DFT results

In2Si2O7 [C2/m], Zn substituting for In, 1 in 6 by r2SCAN => ΔE_sub 3.18 eV
BaRh3Ge2 [P6/mmm] by HSE06 => polycrystalline shear modulus in the Voigt-Reuss-Hill approximation 76.28 GPa, modulus of elasticity (Hill average) 193.4 GPa, elastic stiffness coefficient c11 220.7 GPa, elastic stiffness coefficient c12 64.22 GPa, elastic stiffness coefficient c13 106.4 GPa, elastic stiffness coefficient c33 278.7 GPa